DFT results

polar orthorhombic (Pca21) Hf0.5Zr0.5O2 with Y on 6.25% of the cation sites and Ta on 6.25% of the cation sites, (001) film at +2% biaxial strain, one quasi-random Hf14Zr14Y2Ta2O64 cell, uniform polarization reversal with the polar and spacer layers swapping roles | DFT-PBEsol (remark: the same calculation in r2SCAN+rVV10 missed its lab check; real films switch at far lower fields) | intrinsic coercive field from the path's steepest slope (forward): 28.7 MV/cm | intrinsic coercive field from the path's steepest slope (backward): 26.0 MV/cm
wurtzite Al0.75Sc0.25N doped with Zr (6.25% of cation sites), charge-compensated by cation vacancies (2.08% of cation sites), film orientation (0001), biaxial strain 0%, one Al32Sc12Zr3N48 SQS, switching path: uniform, via layered hexagonal | DFT (LDA) (remark: the same calculation in r2SCAN+rVV10 missed its lab check; real films switch at far lower fields) | intrinsic coercive field from the path's steepest slope (forward): 17.1 MV/cm | intrinsic coercive field from the path's steepest slope (backward): 16.5 MV/cm
ZrO2:(Sr,W) in the polar Pca2₁ phase, on 6.25% and 6.25% of cation sites respectively, zero external stress, single Zr28Sr2W2O64 SQS cell, concerted ferroelectric switching via tetragonal geometry | DFT (LDA) (remark: the same calculation in r2SCAN+rVV10 missed its lab check; probably an upper bound; real films switch at far lower fields) | intrinsic coercive field from the path's steepest slope (forward): 6.0 MV/cm | intrinsic coercive field from the path's steepest slope (backward): 7.9 MV/cm
wurtzite AlN with Ca on 8.33% of the cation sites and Hf on 8.33% of the cation sites, (0001) film at -1% biaxial strain, one quasi-random Al40Ca4Hf4N48 cell, uniform polarization reversal through the layered hexagonal structure | DFT (r2SCAN) (remark: the same calculation in r2SCAN+rVV10 missed its lab check; real films switch at far lower fields) | intrinsic coercive field from the path's steepest slope (forward): 35.8 MV/cm | intrinsic coercive field from the path's steepest slope (backward): 34.4 MV/cm
Hf0.5Zr0.5O2:Ce (Pca2₁, Ce on 12.5% of cation sites), Hf14Zr14Ce4O64 SQS (one configuration), (111) film strained biaxially by -2%, collective polarization reversal with role reversal of polar and spacer layers | DFT (LDA) (remark: the same calculation in r2SCAN+rVV10 missed its lab check; real films switch at far lower fields) | intrinsic coercive field from the path's steepest slope (forward): 6.3 MV/cm | intrinsic coercive field from the path's steepest slope (backward): 4.8 MV/cm
Hf0.5Zr0.5O2:(Ba,Ta) in the polar Pca2₁ phase, on 6.25% and 12.5% of cation sites respectively, σ = 0, Hf13Zr13Ta4Ba2O64 SQS (one configuration), homogeneous P reversal through Pbcm, O anions traversing the metal planes | DFT (LDA) (remark: the same calculation in r2SCAN+rVV10 missed its lab check; real films switch at far lower fields) | intrinsic coercive field from the path's steepest slope (forward): 15.0 MV/cm | intrinsic coercive field from the path's steepest slope (backward): 16.4 MV/cm
polar orthorhombic (Pca21) ZrO2 with N on 3.12% of the anion sites and H on 3.12% of the anion sites, stress-free, Zr32O60N2H2 cell, uniform polarization reversal through the tetragonal structure | DFT-PBEsol (remark: the same calculation in r2SCAN+rVV10 missed its lab check; real films switch at far lower fields) | intrinsic coercive field from the path's steepest slope (forward): 9.6 MV/cm | intrinsic coercive field from the path's steepest slope (backward): 9.6 MV/cm
gadolinium-doped HfO2 in the polar Pca2_1 phase, Gd on 6.25% of cation sites with compensating V_O on 1.56% of O sites, Hf30Gd2O63 SQS (one configuration), (111) film strained biaxially by +1%, collective polarization reversal, o-t-o path | r2SCAN+rVV10 (remark: this method missed its lab check; real films switch at far lower fields) | intrinsic coercive field from the path's steepest slope (forward): 13.1 MV/cm | intrinsic coercive field from the path's steepest slope (backward): 12.2 MV/cm
zinc-doped ZrO2 in the polar Pca2_1 phase, Zn on 3.12% of cation sites with compensating V_O on 1.56% of O sites, Zr31ZnO63 SQS (one configuration), (111) film strained biaxially by +2%, collective polarization reversal, o-t-o path | DFT-PBEsol (remark: the same calculation in r2SCAN+rVV10 missed its lab check; real films switch at far lower fields) | intrinsic coercive field from the path's steepest slope (forward): 5.5 MV/cm | intrinsic coercive field from the path's steepest slope (backward): 5.7 MV/cm
wurtzite-structure GaN containing 12.5 at.% beryllium and 12.5 at.% germanium relative to total cations, zero external stress, single Ga36Be6Ge6N48 SQS cell, concerted ferroelectric switching via layered hexagonal geometry | DFT-PBEsol (remark: the same calculation in r2SCAN+rVV10 missed its lab check; real films switch at far lower fields) | intrinsic coercive field from the path's steepest slope (forward): 34.8 MV/cm | intrinsic coercive field from the path's steepest slope (backward): 35.2 MV/cm
wurtzite-structure GaN containing 8.33 at.% calcium and 8.33 at.% hafnium relative to total cations, film orientation (0001), biaxial strain 0%, one Ga40Ca4Hf4N48 SQS, switching path: uniform, via layered hexagonal | DFT (r2SCAN) (remark: the same calculation in r2SCAN+rVV10 missed its lab check; real films switch at far lower fields) | intrinsic coercive field from the path's steepest slope (forward): 35.3 MV/cm | intrinsic coercive field from the path's steepest slope (backward): 34.3 MV/cm
HfO2:Sn (Pca2₁, Sn on 6.25% of cation sites), Hf30Sn2O64 SQS (one configuration), (111) film strained biaxially by +2%, collective polarization reversal with role reversal of polar and spacer layers | r2SCAN+rVV10 (remark: this method missed its lab check; real films switch at far lower fields) | intrinsic coercive field from the path's steepest slope (forward): 10.9 MV/cm | intrinsic coercive field from the path's steepest slope (backward): 10.9 MV/cm
O-deficient orthorhombic Pca2_1 Hf0.5Zr0.5O2 with uncompensated vacancies on 1.56% of the O sites, Hf16Zr16O63 SQS (one configuration), (111) film strained biaxially by 0%, collective polarization reversal, o-t-o path | DFT-PBEsol (remark: the same calculation in r2SCAN+rVV10 missed its lab check; real films switch at far lower fields) | intrinsic coercive field from the path's steepest slope (forward): 14.1 MV/cm | intrinsic coercive field from the path's steepest slope (backward): 13.9 MV/cm
wurtzite-structure GaN containing 8.33 at.% calcium and 8.33 at.% titanium relative to total cations, film orientation (0001), biaxial strain -2%, one Ga40Ca4Ti4N48 SQS, switching path: uniform, via layered hexagonal | DFT-PBEsol (remark: the same calculation in r2SCAN+rVV10 missed its lab check; real films switch at far lower fields) | intrinsic coercive field from the path's steepest slope (forward): 42.4 MV/cm | intrinsic coercive field from the path's steepest slope (backward): 42.5 MV/cm
gallium-doped ZrO2 in the polar Pca2_1 phase, Ga on 6.25% of cation sites with compensating V_O on 1.56% of O sites, Zr30Ga2O63 SQS (one configuration), (001) film strained biaxially by -2%, collective polarization reversal with role reversal of polar and spacer layers | DFT-PBEsol (remark: the same calculation in r2SCAN+rVV10 missed its lab check; probably an upper bound; real films switch at far lower fields) | intrinsic coercive field from the path's steepest slope (forward): 8.2 MV/cm | intrinsic coercive field from the path's steepest slope (backward): 4.7 MV/cm
O-deficient orthorhombic Pca2_1 ZrO2 with uncompensated vacancies on 1.56% of the O sites, (001)-oriented film under -2% in-plane biaxial strain, Zr32O63 cell, homogeneous switching through the tetragonal structure | DFT (r2SCAN) (remark: the same calculation in r2SCAN+rVV10 missed its lab check; real films switch at far lower fields) | intrinsic coercive field from the path's steepest slope (forward): 11.1 MV/cm | intrinsic coercive field from the path's steepest slope (backward): 11.1 MV/cm
polar orthorhombic (Pca21) HfO2 with Ca on 6.25% of the cation sites and compensating vacancies on 3.12% of the O sites, (111) film at 0% biaxial strain, one quasi-random Hf30Ca2O62 cell, uniform polarization reversal with oxygen crossing the cation planes, through Pbcm | DFT (LDA) (remark: the same calculation in r2SCAN+rVV10 missed its lab check; real films switch at far lower fields) | intrinsic coercive field from the path's steepest slope (forward): 20.9 MV/cm | intrinsic coercive field from the path's steepest slope (backward): 20.0 MV/cm
Hf0.75Zr0.25O2:Ti (Pca2₁, Ti on 3.12% of cation sites), fully relaxed at zero stress, one Hf23Zr8TiO64 special quasirandom structure, uniform switching path that exchanges the polar and spacer layers | DFT (LDA) (remark: the same calculation in r2SCAN+rVV10 missed its lab check; another path to the same state is lower; real films switch at far lower fields) | intrinsic coercive field from the path's steepest slope (forward): 20.2 MV/cm | intrinsic coercive field from the path's steepest slope (backward): 20.5 MV/cm
ZrO2:(Si,Ce) in the polar Pca2₁ phase, on 3.12% and 3.12% of cation sites respectively, fully relaxed at zero stress, one Zr30SiCeO64 special quasirandom structure, uniform switching path that exchanges the polar and spacer layers | DFT (r2SCAN) (remark: the same calculation in r2SCAN+rVV10 missed its lab check; real films switch at far lower fields) | intrinsic coercive field from the path's steepest slope (forward): 5.3 MV/cm | intrinsic coercive field from the path's steepest slope (backward): 5.2 MV/cm
Hf0.5Zr0.5O2:(Ca,W) in the polar Pca2₁ phase, on 3.12% and 3.12% of cation sites respectively, σ = 0, Hf15Zr15CaWO64 SQS (one configuration), homogeneous P reversal through Pbcm, O anions traversing the metal planes | DFT (LDA) (remark: the same calculation in r2SCAN+rVV10 missed its lab check; real films switch at far lower fields) | intrinsic coercive field from the path's steepest slope (forward): 17.4 MV/cm | intrinsic coercive field from the path's steepest slope (backward): 19.0 MV/cm
ZrO2:(La,Nb) in the polar Pca2₁ phase, on 6.25% and 6.25% of cation sites respectively, Zr28La2Nb2O64 SQS (one configuration), (001) film strained biaxially by +2%, collective polarization reversal with role reversal of polar and spacer layers | DFT (r2SCAN) (remark: the same calculation in r2SCAN+rVV10 missed its lab check; real films switch at far lower fields) | intrinsic coercive field from the path's steepest slope (forward): 16.1 MV/cm | intrinsic coercive field from the path's steepest slope (backward): 20.3 MV/cm
wurtzite-phase AlN in which phosphorus occupies 4.17% of the anion positions, stress: 0, cell: Al48P2N46, polarization switching: homogeneous, path: via layered hexagonal | DFT (r2SCAN) (remark: the same calculation in r2SCAN+rVV10 missed its lab check; real films switch at far lower fields) | intrinsic coercive field from the path's steepest slope (forward): 37.4 MV/cm | intrinsic coercive field from the path's steepest slope (backward): 37.4 MV/cm